Calculated properties

## HgIn4SeTe2 in P2/m
DFT-r2SCAN results
min. optical phonon freq. at Γ (imag. as negative): 30.66 1/cm

## BaRhCu2 in R-3m
MACE-MPA-0 (machine-learned potential) results
min. optical phonon freq. at Γ (imag. as negative): 42.56 1/cm

## CaCl2-type GeO2 in Pnnm, at a pressure of 4.5 GPa
DFT-r2SCAN results
min. optical phonon freq. at Γ (imag. as negative): 158.5 1/cm

## Mg3CdTe4 in Pmm2
DFT-PBEsol results
min. optical phonon freq. at Γ (imag. as negative): 35.56 1/cm

## Al2Ga2In3Sb7 in I-4m2
DFT-PBEsol results
min. optical phonon freq. at Γ (imag. as negative): 29.81 1/cm
mean κ_lat (T = 300 K): 8.998 W/(m·K)
lattice thermal conductivity perpendicular to the c axis at room temperature: 10.69 W/(m·K)
orientation-averaged phonon thermal conductivity at room temperature for isotopically pure material: 9.060 W/(m·K)

## TaFeIrAl in F-43m
DFT-r2SCAN results
min. optical phonon freq. at Γ (imag. as negative): 164.1 1/cm

## ZrTaSi in Fmmm
PET-OMAD-S (machine-learned potential) results
min. optical phonon freq. at Γ (imag. as negative): 104.6 1/cm

## AgPt in P4/nmm
MACE-MPA-0 (machine-learned potential) results
min. optical phonon freq. at Γ (imag. as negative): 70.94 1/cm

## Sn3GeS2Se6 in P3m1, uniaxial strain ε = -2.4% along [1-100]
rVV10 results
min. optical phonon freq. at Γ (imag. as negative): 15.44 1/cm

## AuGeAs2 in C2/m
DFT-r2SCAN results
min. optical phonon freq. at Γ (imag. as negative): 47.49 1/cm

## quaternary Heusler AlNiCoMn
PET-OMat-S (machine-learned potential) results
min. optical phonon freq. at Γ (imag. as negative): 211.3 1/cm

## Cu4Ag5 in I4/mmm
MACE-MPA-0 (machine-learned potential) results
min. optical phonon freq. at Γ (imag. as negative): 75.00 1/cm